Compound	Theory	Remark	Adatom-surface atom exchange rate per path at 25 °C [s⁻¹]	Adatom-surface atom exchange rate per path at 100 °C [s⁻¹]	Adatom-surface atom exchange rate per path at 250 °C [s⁻¹]	Adatom-surface atom exchange rate per path at 400 °C [s⁻¹]
single Mo adatom on 1.5% biaxially tensile-strained Pt(111)	transition-state theory on PBEsol	not checked against measurements; the prefactor is assumed, and may be tenfold off	0.00031	0.57	3000	340000
single gold adatom on copper (110) subjected to 3% in-plane biaxial compression	transition-state theory on RPBE with r2SCAN+rVV10's prefactor	not checked against measurements; the prefactor is assumed, and may be tenfold off	9.6e+07	6.8e+08	6.2e+09	2.1e+10
a single Ir adatom on Au(111) under 3% of biaxial compression	transition-state theory on RPBE with r2SCAN+rVV10's prefactor	not checked against measurements; functionals disagree on its spin; the prefactor is assumed, and may be tenfold off	180000	5e+06	2.3e+08	1.9e+09
manganese adatom on aluminum (110)	transition-state theory on PBEsol with r2SCAN+rVV10's prefactor	the same calculation in r2SCAN+rVV10 missed its lab check on barriers; the adatom is metastable, as it's lower once it enters or rearranges the surface; the prefactor is assumed, and may be tenfold off	1.2e+07	1.5e+08	2.8e+09	1.4e+10
gold adatom on rhodium (110)	transition-state theory on r2SCAN+rVV10 with PBEsol's prefactor	this method missed its lab check on barriers; the slab's magnetism may be an artefact; the prefactor is assumed, and may be tenfold off	0.0026	2.5	6100	470000
hafnium adatom on molybdenum (211)	transition-state theory on PBEsol with r2SCAN+rVV10's prefactor	the same calculation in r2SCAN+rVV10 missed its lab check on barriers; the prefactor is assumed, and may be tenfold off	6e-14	7.9e-09	0.0054	9.3
a single Ru adatom on one layer of pseudomorphic Ru on Ta(110)	transition-state theory on r2SCAN+rVV10	not checked against measurements; the adatom is partly embedded, or the surface buckles under it; the slab's magnetism may be an artefact; the clean slab's structure differs between functionals; the added element's arrangement is assumed; the prefactor is assumed, and may be tenfold off	20000	1.3e+06	1.6e+08	2.4e+09